Calculated properties

At the ωB97M-V/C-PCM//B3LYP-D4 level, the aqueous cleavage of the Si-N bond of Si(NH2)2F-NHSiH3 (a cluster model of silicon nitride) by H2O2 (keeping its O-O bond) (3 further explicit waters, etchant at 1 mol/L, associative path) (remark: this method missed its lab check; in ωB97M-V/SMD it lies below a neighboring minimum, so is no barrier from that side; a structure keeps a stray imaginary mode) shows a ΔG of TS2 vs. separated reactants (H transfer, 25 °C) of 58.0 kJ mol⁻¹.
According to r2SCAN+rVV10, a 6-atom Mo cluster on Cu(111) (lowest heaped or upright form) has a r_min(Mo-Mo) within the cluster of 2.34 angstrom, a distance to the nearest surface Cu atom of 2.53 angstrom, a qB(cluster) of 1.25 e, a net spin magnetisation of the cluster by Hirshfeld partitioning of 1.1 μB and an E_adh, frozen free-cluster reference (positive = bound) of 11.51 eV.
At the B2GP-PLYP-D3(BJ)//ωB97X-D3(BJ) level, the gas-phase dissociation SeMe(SiH3) → SeMe + SiH3 (remark: not checked against measurements) shows a D_0 of 3.10 eV.
According to PBEsol ΔSCF on r2SCAN+rVV10 geometries, a C atom (bonded to 3 H and Si; one of 3 alike) of intact adsorbed SiMe3Cl on (111) surface of iridium with 25% of its fcc hollows occupied by oxygen in a 2×2 superstructure (coverage 0.98 per nm²) (remark: not checked against measurements; at best metastable, as a reacted form is lower; the hole is probably overscreened in this small cell) has a C 1s core-level shift relative to C bonded to 3 H and Si in gas-phase SiMe3Cl (adsorbate-free surface's work function added) of -0.38 eV.